First-principles data

Compound & System & Functional & Change in SiCl$_3$ height from 0 to 218.84 fs [Å] & Change in SiCl$_3$ height from 0 to 269.05 fs [Å] & Change in SiCl$_3$ height from 0 to 317.05 fs [Å] & Change in SiCl$_3$ height from 0 to 364.71 fs [Å] & Change in SiCl$_3$ height from 0 to 409.71 fs [Å] \\
\hline
α-quartz (SiO$_2$) (0001) with 9.7 geminal SiOH/nm², 9.7 OH/nm² replaced by Cl & recoil ejection of SiCl3 from the surface, recoil: 15.58 eV to whole SiCl$_3$, direction: outward normal, surface attachment: 1 Si-O bond, depth of group's Si below highest atom: 1.94 Å, cell: 1.44 nm², temperature: 0 K, one trajectory & r2SCAN molecular dynamics & 3.51 & 4.01 & 4.51 & 5.02 & 5.51 \\